| Crystal | Symmetry | Theory | Result |
|---|---|---|---|
| anti-rutile dititanium nitride | - | DFT-r2SCAN | electric field gradient (EFG) Vzz at titanium nuclei 5.11 ×10²¹ V/m²; (Vxx − Vyy)/Vzz at the Ti site 0.68; magnitude of the Ti quadrupole coupling constant 30.5 MHz; highest Ti NQR frequency 6.22 MHz; electric field gradient (EFG) Vzz at nitrogen nuclei 0.34 ×10²¹ V/m²; (Vxx − Vyy)/Vzz at the N site 0.03 |
| ZnMn₄O₈ | R3̄m, no. 166 | r2SCAN+U | electric field gradient (EFG) Vzz at zinc nuclei -3.86 ×10²¹ V/m²; (Vxx − Vyy)/Vzz at the Zn site 0.00; magnitude of the Zn quadrupole coupling constant 11.4 MHz; highest Zn NQR frequency 3.42 MHz |